r2SCAN + T-matrix run on zinc-blende carborundum, barium atom occupying a carbon lattice site (Ba_C), net charge +4 e (remark: not checked against measurements; the defect's scattering is probably a little low; a weak resonance can come from the cell's size) finished: phonon-scattering resonance frequency f_res = 2.2 THz